compound & space group & case & functional & remark & result \\
\hline
HfZr2NbO8 & P-4m2 & -0.75% biaxial strain in the (001) plane & PET-OMAD-S (machine-learned potential) & - & volume 10.7 Å3/atom \\
rhombohedral IrNi$_{3}$Si$_{8}$ & R-3m & -1.2% biaxial strain in the (0001) plane & PBE & - & volume 13.8 Å3/atom \\
hexagonal ordered Ge$_{1.5}$Sn$_{1.5}$N$_{4}$ & P-6 & - & LAK & - & calculated E$_{g}$ (direct) 1.544 eV \\
rhombohedral AlBNP & R3m & - & PBE0@PBE & - & calculated bandgap energy 2.13 eV \\
defect chalcopyrite CdGa$_{2}$Te$_{4}$ & I-4 & +1.5% uniaxial strain along [001] & PBE & - & strain energy per atom 0.477 meV/atom; stress along the uniaxial loading direction (positive for tension) 0.374 GPa \\
AlInO3 & R3c & at 5 GPa & HSE06@PBE & - & calculated bandgap energy 3.93 eV \\
tetragonal AlO$_{6}$Pb$_{2}$Ta & P4/mmm & - & LDA & without LO-TO splitting & highest Γ-point phonon frequency 759 cm⁻¹ \\
Pb2ZrTiO6 & P4/mmm & - & PBEsol & - & calculated E$_{g}$ (direct) 1.640 eV \\
Ti3Ni5 & Im-3m & - & r2SCAN & doubtful: it includes the strain energy of another functional's geometry & E$_{f}$ -0.27 eV per atom \\
Fe4GeSi3 & R3 & +3% biaxial strain in the (0001) plane & PET-OMat-S (machine-learned potential) & - & strain energy per atom 24.11 meV/atom; ⟨σ$_{∥}$⟩ (tension positive) 10.62 GPa \\
orthorhombic Al$_{4}$CoCuNi$_{2}$ & Pmmm & +1.5% uniaxial strain along [001], other dimensions held & PBEsol & - & mean nearest-neighbor separation 2.485 Å; minimum distance from Co to its nearest neighbors 2.485 Å; longest Co bond length in the first coordination shell 2.485 Å \\
hexagonal HfN$_{2}$V & P-6m2 & - & PBEsol & - & volume 9.9 Å3/atom \\